DFT results

Si: silicon with 3 H added and 1 Si removed, in charge state +1, structure dc8f0a by PBEsol -> energy referenced to the starting point -1.31 eV